First-principles data

At the HSE06 on r2SCAN geometries level, an O atom (bonded to 2 In and 1 Ga; 3.31 Å from the defect) at interstitial H (charge +1; as a hydroxyl; nearest metals In at 2.6 Å, Ga at 2.6 Å, In at 3.0 Å, Ga at 3.0 Å and Zn at 3.5 Å) in low-density a-InGaZnO₄ model with ρ = 5.53 g·cm⁻³ (remark: such values missed their lab check; a learned potential made the glass; includes a lasting rearrangement of the glass) shows a ¹⁷O quadrupole coupling C_Q (eQV_zz/h) of 5.08 MHz.